Calculated properties

reaction Mo(CH2CHCH2)Cp(CO)2* + H* → Mo(CH2CHCH2)(CO)2* + CpH* on Mo(111)
functional: harmonic transition-state theory on r2SCAN+rVV10//rev-vdW-DF2
remark: the same calculation in rev-vdW-DF2 missed its lab check on barriers; the path may rise further; the barrier may be far too high, as the path may not begin at the reactant's lowest pose; only an estimate, as no saddle converged
log10 of the forward rate constant in site⁻¹ s⁻¹ at 200 °C and unit coverages: -7.8
log10 of the forward rate constant in site⁻¹ s⁻¹ at 300 °C and unit coverages: -4.1
log10 of the forward rate constant in site⁻¹ s⁻¹ at 400 °C and unit coverages: -1.5
log10 of the backward rate constant in site⁻¹ s⁻¹ at 300 °C and unit coverages: -6.6

the reaction Rh(MeCp)(chd)* → Rh(MeCp)* + chd* on Rh(111) precovered with 1.3 (MeCp) per nm², 1.57 nm² cell, chd: 1,3-cyclohexadiene
functional: harmonic transition-state theory on RPBE//rev-vdW-DF2
remark: the barrier may be too high, as the path starts above the reactants' lowest state; the saddle is mainly another motion than the bond's breaking; may be too fast, as any rise to the separated fragments isn't counted; the reactant is unbound in this method, so this means little
decadic logarithm of the forward rate coefficient in s⁻¹ at 200 °C: -4.8
decadic logarithm of the forward rate coefficient in s⁻¹ at 300 °C: -1.8
decadic logarithm of the forward rate coefficient in s⁻¹ at 400 °C: 0.2

reaction Ir(EtCp)* + O* → Ir* + cyclo[C(CH2CH3)(O)CHCHCHCH]* on Ir(211)
functional: harmonic transition-state theory on optB88-vdW//rev-vdW-DF2
remark: the same calculation in rev-vdW-DF2 missed its lab check on barriers; an adsorbate's ring lies on the surface, and has nearly left its metal; the saddle is only one stage's, and another may be higher; DFT didn't follow the whole path
log10 of the forward rate constant in site⁻¹ s⁻¹ at 200 °C and unit coverages: -17.1
log10 of the forward rate constant in site⁻¹ s⁻¹ at 300 °C and unit coverages: -12.0
log10 of the forward rate constant in site⁻¹ s⁻¹ at 400 °C and unit coverages: -8.5

Si₃H₈(ads) → SiH₃SiH₂(ads) + SiH₃(ads) on Si-terminated MoSi₂(112) (tetragonal phase) precovered with 1.8×10¹⁴ C₆H₆ per cm², surface cell area 1.65 nm²
functional: harmonic transition-state theory on RPBE//rev-vdW-DF2
remark: only an estimate, as no saddle converged; the reactant is unbound in this method, so this means little
decadic logarithm of the forward rate coefficient in s⁻¹ at 200 °C: 2.8
decadic logarithm of the forward rate coefficient in s⁻¹ at 300 °C: 4.3
decadic logarithm of the forward rate coefficient in s⁻¹ at 400 °C: 5.4

reaction CoCp(CO)2* → Co(cyclo[CCHCHCHCH])(CO)2* + H* on Si-terminated CoSi2(111) precovered with 2.7 N(CH3)2 per nm², surface cell area 1.49 nm²
functional: harmonic transition-state theory on optB88-vdW//rev-vdW-DF2
remark: the same calculation in rev-vdW-DF2 missed its lab check on clean surfaces' barriers; may be too fast, as any rise to the separated fragments isn't counted
decadic logarithm of the forward rate coefficient in s⁻¹ at 200 °C: -0.1
decadic logarithm of the forward rate coefficient in s⁻¹ at 300 °C: 2.1
decadic logarithm of the forward rate coefficient in s⁻¹ at 400 °C: 3.7
log10 of the reactive uptake coefficient at 300 °C, excluding site blocking by the layer: -5.0

conversion of adsorbed CH₃CH₂OH to adsorbed CH₃CHOH plus adsorbed hydrogen on Ru(0001) covered beforehand by 1.3 hfac per nm², 1.59 nm² cell, hfac: hexafluoroacetylacetonate
functional: harmonic transition-state theory on rev-vdW-DF2
remark: this method missed its lab check on clean surfaces' barriers
decadic logarithm of the forward rate coefficient in s⁻¹ at 200 °C: 5.0
decadic logarithm of the forward rate coefficient in s⁻¹ at 300 °C: 6.3
decadic logarithm of the forward rate coefficient in s⁻¹ at 400 °C: 7.3
log10 of the backward rate constant in site⁻¹ s⁻¹ at 300 °C and unit coverages: 6.4

RuCl₄* → RuCl₃* + Cl* step on RuAl(100) with Al termination and 5.6 Cl per nm² preadsorbed, surface cell area 1.07 nm²
functional: harmonic transition-state theory on rev-vdW-DF2
remark: this method missed its lab check on clean surfaces' barriers; the barrier may be too high, as the path starts above the reactants' lowest state; the layer rearranges into a higher form than its reference, and a lower one may exist; the search may have missed a lower arrangement of the layer; may be too fast, as any rise to the separated fragments isn't counted
decadic logarithm of the forward rate coefficient in s⁻¹ at 200 °C: 3.8
decadic logarithm of the forward rate coefficient in s⁻¹ at 300 °C: 5.5
decadic logarithm of the forward rate coefficient in s⁻¹ at 400 °C: 6.7
log10 of the reactive uptake coefficient at 300 °C, excluding site blocking by the layer: 0.0

reaction Ni(tmeda)Cl2* → Ni(tmeda)Cl* + Cl* on Al-terminated Ni2Al3(10-11), tmeda: tetramethylethylenediamine
functional: harmonic transition-state theory on optB88-vdW//rev-vdW-DF2
remark: the same calculation in rev-vdW-DF2 missed its lab check on barriers; it probably has a faster way to split
decadic logarithm of the forward rate coefficient in s⁻¹ at 200 °C: 12.2
decadic logarithm of the forward rate coefficient in s⁻¹ at 300 °C: 12.3
decadic logarithm of the forward rate coefficient in s⁻¹ at 400 °C: 12.3
log10 of the backward rate constant in site⁻¹ s⁻¹ at 300 °C and unit coverages: 6.9
log10 of the reactive uptake coefficient per gas-surface collision at T = 300 °C: 0.0